Computed values

| crystal | symmetry | case | functional | remark | result | experiment |
|---|---|---|---|---|---|---|
| Rb2RhF6 | P-3m1 | neutral Rb vacancy, 27-atom cell | r²SCAN+rVV10 | - | net magnetic moment of the simulation cell (spin only) 4 Bohr magnetons; largest atomic spin magnetic moment 0.800 Bohr magnetons | - |
| ZnO (zinc(II) oxide) | Pnma, #62 | (100) surface, 8.5-Å-thick slab | DFT-PBEsol | - | theoretical lowest direct bandgap 1.207 eV | bulk ZnO (P63mc): band gap 3.2 eV (300 K) |
| GaI2 | C2 | neutral Ga vacancy (4-fold site), 48-atom cell, I-rich | DFT-PBEsol | - | E$_{form}$ 0.90 eV | - |
| 1T-palladium ditelluride | - | Cu$_\text{Pd}$, sublattice concentration 1/9 | hybrid DFT (HSE06) | - | near-Fermi-level density of states (DOS, window half-width ≈ 0.4 eV) 0.385 states/eV per atom | - |
| SrSeO$_{3}$ (strontium selenite) | P2$_{1}$/m, #11 | (001) surface, 6.2-Å-thick slab | hybrid DFT (HSE06) | - | ionization potential (IP) 6.51 eV | - |
| Sr$_{2}$Rh$_{4}$Sn$_{3}$Sb | C222, #21 | Pb$_\text{Sn}$ (5-fold site), sublattice concentration 1/9 | MS-PBEl | doubtful: it includes the strain energy of another functional's geometry | energy of substitution 0.88 eV | - |
| Si$_{3}$C$_{2}$Ge | Pmn2$_{1}$, #31 | (100) surface, 9.3-Å-thick slab | DFT-PBEsol | - | ionization potential (IP) 4.98 eV | - |
| LaRhSn$_{2}$ | Cmcm, #63 | (001) surface, 9.2-Å-thick slab | hybrid DFT (HSE06) | - | near-Fermi-level density of states (DOS, window half-width ≈ 0.2 eV) 0.498 states/eV per atom | - |
| IrSbS | Pca21 | (010) surface, 6.0 Å film | SevenNet-l3i5 (machine-learned potential) | - | surface energy γ 0.87 J m⁻² | - |
| V$_{7}$Ir | I4/mmm, #139 | Mo$_\text{V}$ (site 2 of 3), sublattice concentration 1/28 | HISS | - | near-Fermi-level density of states (DOS, window half-width ≈ 0.4 eV) 0.696 states/eV per atom | - |
| BiTeS | C2/m, #12 | (110) surface, 16.4-Å-thick slab | DFT-PBEsol | - | mean nearest-neighbor separation 2.728 Å; slab thickness between the outermost nuclei 14.84 Å; shortest nearest-neighbor distance 2.543 Å | - |
| AlInGe2O7 | Imma | - | DFT (LDA) | doubtful: it includes the strain energy of another functional's geometry | formation energy -2.24 eV per atom | - |